When pseudomorphic Ag/Rh(110) is calculated with DFT (PBEsol) (remark: the same calculation in r2SCAN+rVV10 missed its lab check on wetting), the incremental formation energy per atom of layer 1 vs. unstrained bulk metal (negative values indicate wetting) is -0.48 eV, the energy change per atom on transferring metal from its unstrained bulk to monolayer 2 is -0.02 eV, the energy change per atom on transferring metal from its unstrained bulk to monolayer 3 is 0.06 eV, the change in surface free energy from the first ML at 0 K, with the metal chemical potential set to the bulk metal is -0.76 J m-2, the binding energy per atom of the first monolayer relative to free atoms (positive = bound) is 3.57 eV and the burial energy per atom of the first monolayer, below the substrate's top layer is 1.34 eV.

We ran r2SCAN+rVV10 on pseudomorphic Ag/W(100) (remark: this method missed its lab check on wetting; the slab's magnetism may be an artefact) and found that its incremental formation energy per atom of layer 1 vs. unstrained bulk metal (negative values indicate wetting) is -0.53 eV, its energy change per atom on transferring metal from its unstrained bulk to monolayer 2 is -0.09 eV, its energy change per atom on transferring metal from its unstrained bulk to monolayer 3 is 0.01 eV, its change in surface free energy from the first ML at 0 K, with the metal chemical potential set to the bulk metal is -0.84 J m-2, its binding energy per atom of the first monolayer relative to free atoms (positive = bound) is 3.70 eV and its burial energy per atom of the first monolayer, below the substrate's top layer is 3.37 eV.

We ran DFT (PBEsol) on pseudomorphic ruthenium on TiN(111) with a complete oxygen monolayer in the next nitrogen sites (remark: the same calculation in r2SCAN+rVV10 missed its lab check on wetting; an idealized termination) and found that its incremental formation energy per atom of layer 1 vs. unstrained bulk metal (negative values indicate wetting) is 3.02 eV, its energy change per atom on transferring metal from its unstrained bulk to monolayer 2 is -0.20 eV, its energy change per atom on transferring metal from its unstrained bulk to monolayer 3 is 0.36 eV, its change in surface free energy from the first ML at 0 K, with the metal chemical potential set to the bulk metal is 6.26 J m-2 and its binding energy per atom of the first monolayer relative to free atoms (positive = bound) is 4.75 eV.

When pseudomorphic Ti on monolayer MoS2 is calculated with rev-vdW-DF2 (remark: the same calculation in r2SCAN+rVV10 missed its lab check on wetting), the incremental formation energy per atom of layer 1 vs. unstrained bulk metal (negative values indicate wetting) is 0.71 eV, the energy change per atom on transferring metal from its unstrained bulk to monolayer 2 is -0.04 eV, the energy change per atom on transferring metal from its unstrained bulk to monolayer 3 is 0.13 eV, the change in surface free energy from the first ML at 0 K, with the metal chemical potential set to the bulk metal is 1.31 J m-2 and the binding energy per atom of the first monolayer relative to free atoms (positive = bound) is 4.67 eV.

We ran RPBE on pseudomorphic Os/Al(111) (remark: the same calculation in r2SCAN+rVV10 missed its lab check on wetting) and found that its incremental formation energy per atom of layer 1 vs. unstrained bulk metal (negative values indicate wetting) is 0.69 eV, its energy change per atom on transferring metal from its unstrained bulk to monolayer 2 is 0.31 eV, its energy change per atom on transferring metal from its unstrained bulk to monolayer 3 is -0.12 eV, its change in surface free energy from the first ML at 0 K, with the metal chemical potential set to the bulk metal is 1.53 J m-2, its binding energy per atom of the first monolayer relative to free atoms (positive = bound) is 6.91 eV and its burial energy per atom of the first monolayer, below the substrate's top layer is -1.02 eV.

When pseudomorphic Re/θ-TaN(0001) with a clean, Ta-terminated substrate is calculated with rev-vdW-DF2 (remark: the same calculation in r2SCAN+rVV10 missed its lab check on wetting), the incremental formation energy per atom of layer 1 vs. unstrained bulk metal (negative values indicate wetting) is 0.28 eV, the energy change per atom on transferring metal from its unstrained bulk to monolayer 2 is -0.09 eV, the energy change per atom on transferring metal from its unstrained bulk to monolayer 3 is 0.29 eV, the change in surface free energy from the first ML at 0 K, with the metal chemical potential set to the bulk metal is 0.60 J m-2 and the binding energy per atom of the first monolayer relative to free atoms (positive = bound) is 7.81 eV.

We ran DFT (PBEsol) on pseudomorphic Zn/Pd(110) (remark: the same calculation in r2SCAN+rVV10 missed its lab check on wetting) and found that its incremental formation energy per atom of layer 1 vs. unstrained bulk metal (negative values indicate wetting) is -1.50 eV, its energy change per atom on transferring metal from its unstrained bulk to monolayer 2 is 0.11 eV, its energy change per atom on transferring metal from its unstrained bulk to monolayer 3 is -0.21 eV, its change in surface free energy from the first ML at 0 K, with the metal chemical potential set to the bulk metal is -2.27 J m-2, its binding energy per atom of the first monolayer relative to free atoms (positive = bound) is 3.09 eV and its burial energy per atom of the first monolayer, below the substrate's top layer is 0.18 eV.

When pseudomorphic Ru/Cu(111) is calculated with RPBE (remark: the same calculation in r2SCAN+rVV10 missed its lab check on wetting), the incremental formation energy per atom of layer 1 vs. unstrained bulk metal (negative values indicate wetting) is 0.86 eV, the energy change per atom on transferring metal from its unstrained bulk to monolayer 2 is 0.06 eV, the energy change per atom on transferring metal from its unstrained bulk to monolayer 3 is 0.17 eV, the change in surface free energy from the first ML at 0 K, with the metal chemical potential set to the bulk metal is 2.36 J m-2, the binding energy per atom of the first monolayer relative to free atoms (positive = bound) is 5.12 eV and the burial energy per atom of the first monolayer, below the substrate's top layer is -0.13 eV.

When pseudomorphic Rh/Ni(111) is calculated with rev-vdW-DF2 (remark: the same calculation in r2SCAN+rVV10 missed its lab check on wetting; the program warned about an electronic state), the incremental formation energy per atom of layer 1 vs. unstrained bulk metal (negative values indicate wetting) is 0.40 eV, the energy change per atom on transferring metal from its unstrained bulk to monolayer 2 is 0.53 eV, the change in surface free energy from the first ML at 0 K, with the metal chemical potential set to the bulk metal is 1.20 J m-2, the binding energy per atom of the first monolayer relative to free atoms (positive = bound) is 5.71 eV and the burial energy per atom of the first monolayer, below the substrate's top layer is 0.13 eV.

When pseudomorphic Al/Zn(0001) is calculated with RPBE (remark: the same calculation in r2SCAN+rVV10 missed its lab check on wetting), the incremental formation energy per atom of layer 1 vs. unstrained bulk metal (negative values indicate wetting) is 0.29 eV, the energy change per atom on transferring metal from its unstrained bulk to monolayer 2 is 0.11 eV, the energy change per atom on transferring metal from its unstrained bulk to monolayer 3 is 0.09 eV, the change in surface free energy from the first ML at 0 K, with the metal chemical potential set to the bulk metal is 0.74 J m-2, the binding energy per atom of the first monolayer relative to free atoms (positive = bound) is 2.87 eV and the burial energy per atom of the first monolayer, below the substrate's top layer is -0.10 eV.

We ran r2SCAN+rVV10 on pseudomorphic Ru/Ti(0001) (remark: this method missed its lab check on wetting; the slab's magnetism may be an artefact; includes a change of the substrate itself) and found that its incremental formation energy per atom of layer 1 vs. unstrained bulk metal (negative values indicate wetting) is -0.35 eV, its energy change per atom on transferring metal from its unstrained bulk to monolayer 2 is 1.07 eV, its change in surface free energy from the first ML at 0 K, with the metal chemical potential set to the bulk metal is -0.75 J m-2, its binding energy per atom of the first monolayer relative to free atoms (positive = bound) is 7.02 eV and its burial energy per atom of the first monolayer, below the substrate's top layer is -0.22 eV.

When pseudomorphic Pd on Al(100) is calculated with DFT (PBEsol) (remark: the same calculation in r2SCAN+rVV10 missed its lab check on wetting), the incremental formation energy per atom of layer 1 vs. unstrained bulk metal (negative values indicate wetting) is -1.04 eV, the energy change per atom on transferring metal from its unstrained bulk to monolayer 2 is 0.23 eV, the energy change per atom on transferring metal from its unstrained bulk to monolayer 3 is 0.08 eV, the change in surface free energy from the first ML at 0 K, with the metal chemical potential set to the bulk metal is -2.07 J m-2, the binding energy per atom of the first monolayer relative to free atoms (positive = bound) is 5.49 eV and the burial energy per atom of the first monolayer, below the substrate's top layer is -0.42 eV.

When pseudomorphic Ir/Co(0001) is calculated with r2SCAN+rVV10 (remark: this method missed its lab check on wetting), the incremental formation energy per atom of layer 1 vs. unstrained bulk metal (negative values indicate wetting) is 0.43 eV, the energy change per atom on transferring metal from its unstrained bulk to monolayer 2 is 1.10 eV, the energy change per atom on transferring metal from its unstrained bulk to monolayer 3 is 0.88 eV, the change in surface free energy from the first ML at 0 K, with the metal chemical potential set to the bulk metal is 1.32 J m-2, the binding energy per atom of the first monolayer relative to free atoms (positive = bound) is 7.14 eV and the burial energy per atom of the first monolayer, below the substrate's top layer is 0.43 eV.

When pseudomorphic Ni on Ir(111) is calculated with RPBE (remark: the same calculation in r2SCAN+rVV10 missed its lab check on wetting), the incremental formation energy per atom of layer 1 vs. unstrained bulk metal (negative values indicate wetting) is 0.01 eV, the energy change per atom on transferring metal from its unstrained bulk to monolayer 2 is 0.09 eV, the energy change per atom on transferring metal from its unstrained bulk to monolayer 3 is 0.17 eV, the change in surface free energy from the first ML at 0 K, with the metal chemical potential set to the bulk metal is 0.03 J m-2, the binding energy per atom of the first monolayer relative to free atoms (positive = bound) is 4.12 eV and the burial energy per atom of the first monolayer, below the substrate's top layer is -0.02 eV.

When pseudomorphic V on Nb(100) is calculated with DFT (PBEsol) (remark: the same calculation in r2SCAN+rVV10 missed its lab check on wetting), the incremental formation energy per atom of layer 1 vs. unstrained bulk metal (negative values indicate wetting) is 0.17 eV, the energy change per atom on transferring metal from its unstrained bulk to monolayer 2 is 0.22 eV, the energy change per atom on transferring metal from its unstrained bulk to monolayer 3 is 0.10 eV, the change in surface free energy from the first ML at 0 K, with the metal chemical potential set to the bulk metal is 0.25 J m-2 and the burial energy per atom of the first monolayer, below the substrate's top layer is -0.09 eV.

When pseudomorphic Ta/Rh(100) is calculated with RPBE (remark: the same calculation in r2SCAN+rVV10 missed its lab check on wetting), the incremental formation energy per atom of layer 1 vs. unstrained bulk metal (negative values indicate wetting) is 0.03 eV, the energy change per atom on transferring metal from its unstrained bulk to monolayer 2 is -0.11 eV, the energy change per atom on transferring metal from its unstrained bulk to monolayer 3 is 0.26 eV, the change in surface free energy from the first ML at 0 K, with the metal chemical potential set to the bulk metal is 0.07 J m-2, the binding energy per atom of the first monolayer relative to free atoms (positive = bound) is 7.44 eV and the burial energy per atom of the first monolayer, below the substrate's top layer is -1.18 eV.